First-principles data

neodymium indium germanide Nd2InGe2 [No. 127]; r²SCAN; Drude plasma frequency 3.45 eV; RMS Fermi velocity 5.27 ×10⁵ m/s; λ × ρ_0 22.5 ×10⁻¹⁶ Ω m²; ω_p,min 3.08 eV; largest intraband plasma frequency 4.08 eV; ρλ product along the best axis 15.5 ×10⁻¹⁶ Ω m²